Calculated properties

SiBr₃ adsorbed on Si-terminated TiSi₂(111) (Strukturbericht C54) by rev-vdW-DF2 -> shortest adsorbate-to-substrate Si–Ti bond distance 2.59 Å, shortest adsorbate-surface Si-Si bond length 2.87 Å, longest bromine-silicon bond length in the adsorbate 2.34 Å